First-principles data

compound & symmetry & system & functional & remark & result & observed \\
\hline
wurtzite GaSb & P63mc & (10-10) surface, 3.7 Å film & PBE+D3(BJ) & - & electron affinity 3.48 eV & GaSb (F-43m): electron affinity = 4.06 eV (approximate value) \\
GaAlNP & P3m1 & Pb atom occupying a Ga lattice site, 1 in 9 & LDA & doubtful: it includes the strain energy of another functional's geometry & substitution energy 1.41 eV & - \\
NbPSe (100) surface & Immm & 3.4 Å film & GGA-PBEsol & - & density of states N(E) averaged over approximately E$_{F}$ ± 0.2 eV 0.839 states/eV per atom & - \\
ordered Sc$_{0.75}$Al$_{0.25}$N (010) surface & C2/m & 6.2 Å film & LDA & doubtful: it includes the strain energy of another functional's geometry & surface formation energy 2.83 J/m^2 & - \\
matlockite-type BaFI & P4/nmm & - & GGA-PBE & - & formation enthalpy -3.14 eV per atom & - \\
barium disulfide (BaS$_{2}$) & C2/c & (010) face, 7.2 Å film & PBE+D4 & doubtful: it includes the strain energy of another functional's geometry & surface formation energy 0.72 J/m^2 & - \\
lanthanum tantalate (LaTaO$_{4}$) & C2/m & (110) face, 7.7 Å film & GGA-PBEsol & - & surface formation energy 0.46 J/m^2 & - \\
TaSSe & - & Cl atom occupying a S lattice site in a sheet, 1 in 12 & GGA-PBEsol & - & unit cell dimension a 3.401 angstrom; b lattice parameter 5.881 angstrom; thickness between the outermost atoms 3.406 angstrom; mean dopant–neighbour distance over the 3 closest atoms 2.669 angstrom; ΔA$_{atom}$/A$_{atom}$ 0.803 % & - \\